Compound, Space group, Case, Method, Result
PdCoSb4, "P21/c, No. 14", -, GGA-PBEsol, formation energy per atom -0.25 eV/atom
Nb3Ni5Sb5, "C2, No. 5", "neutral Ni antisite on the Sb site (Ni_Sb) (site 2 of 3), calculated in a cell of 26 atoms", GGA-PBEsol, theoretical energy gap between occupied and unoccupied states 0.000 eV